Calculations on rhombohedral ScInSeS [R3m] with r2SCAN yield a mean Bader atomic volume of scandium of 10.5 Å^3, a mean Bader atomic volume of indium of 27.9 Å^3, a mean Bader atomic volume of selenium of 30.0 Å^3 and a mean Bader atomic volume of sulfur of 29.5 Å^3.
Calculations on triclinic UH4C8O6 [P-1] with r2SCAN+rVV10 shifted to the HSE06 gap yield a n(589 nm) at 57° from the a axis of 1.64, a n(589 nm) at 39° from the a axis of 2.02 and a refractive index at 589 nm at 39° to the c axis of 2.05.
Calculations on NdIrSi [P213] with r2SCAN yield an imaginary part of the interband dielectric function at 0.5 eV of 21, an imaginary part of the interband dielectric function at 0.75 eV of 27, an imaginary part of the interband dielectric function at 1 eV of 25, an imaginary part of the interband dielectric function at 1.25 eV of 23, an imaginary part of the interband dielectric function at 1.5 eV of 30 and an imaginary part of the interband dielectric function at 2 eV of 22.
With HSE06, we obtain for monoclinic InCrCl6 [C2] a calculated E_g (direct) of 4.26 eV.
Calculations on MgZr(SO4)3 [R3c] with r2SCAN + spin-orbit coupling yield a spin-splitting energy ΔE (VB) of 0.00 meV and a conduction-band spin splitting Δ_c of 0.00 meV.
With r2SCAN+U, we obtain for FrCoTaO2F4 [C2] a Neel temperature of 11 K, a mean-field transition temperature T_MF of 29 K, a Weiss temperature θ_W of -28 K, a spin wave (SW) bandwidth W_SW of 4.8 meV, a maximum magnon velocity of 2.7 km s⁻¹ and a lowest magnon velocity of 0.83 km s⁻¹.
Calculations on orthorhombic AuScOSe [P2221] with r2SCAN shifted to the HSE06 gap yield a refractive index for 589 nm light polarised parallel to the a-axis of 2.96, a RI at 589 nm (along b) of 2.84 and a refractive index along the c axis at 589 nm of 2.98.
With r2SCAN, we obtain for Ag2BO2F [Cmcm] an electron effective mass for density of states calculations of 0.81 m_e, a N_C (300 K) of 1.8e+19 cm⁻³, an energy difference between the first and second conduction bands of 2.26 eV, a m_h of 3.6 m_e, a m_h* (DOS) of 5.7 m_e and a valence band effective density of states N_v at room temperature of 3.4e+20 cm⁻³.
Calculations on Nb4AuC3 [P63/mmc] with r2SCAN yield a mean Bader atomic volume of niobium of 12.0 Å^3, a mean Bader atomic volume of gold of 22.7 Å^3 and a mean Bader atomic volume of carbon of 11.5 Å^3.
With r2SCAN, we obtain for tetragonal MnZn2Al [P4/mmm] a manganese 3d occupation number per atom of 5.9, a band center ε_3d − E_F of occupied Mn states of -2.63 eV, a zinc 3d occupation number per atom of 9.9, a band center ε_3d − E_F of occupied Zn states of -7.83 eV, an aluminum 3p occupation number per atom of 3.2 and a band center ε_3p − E_F of occupied Al states of -3.91 eV.
Calculations on monoclinic C16H9NO6 [Pc] with HSE06 yield a calculated bandgap of 2.52 eV.
Calculations on cubic Tl4CdPu3O12 [Im-3m] with r2SCAN+U yield a mean Bader atomic volume of thallium of 24.9 Å^3, a mean Bader atomic volume of cadmium of 14.8 Å^3, a mean Bader atomic volume of plutonium of 13.6 Å^3 and a mean Bader atomic volume of oxygen of 13.4 Å^3.
With r2SCAN, we obtain for trigonal Cs3NdAs2O6 [P-3m1] a CBM effective mass of 1.60 m_e.
With r2SCAN+U, we obtain for cubic Rb4Mg3MnF12 [Im-3m] a magnetic moment of 0.25 μB/atom.
Calculations on tetragonal HfZr2NbO [P4/mmm] with r2SCAN yield a ⟨q_Bader⟩(Hf) of 0.76 e, a ⟨q_Bader⟩(Zr) of 0.95 e, a ⟨q_Bader⟩(Nb) of -1.11 e and a ⟨q_Bader⟩(O) of -1.56 e.
With r2SCAN, we obtain for YCu3P2 [C2/m] an imaginary part of the interband dielectric function at 0.5 eV of 11, an imaginary part of the interband dielectric function at 0.75 eV of 13, an imaginary part of the interband dielectric function at 1 eV of 15, an imaginary part of the interband dielectric function at 1.25 eV of 17, an imaginary part of the interband dielectric function at 1.5 eV of 19 and an imaginary part of the interband dielectric function at 2 eV of 18.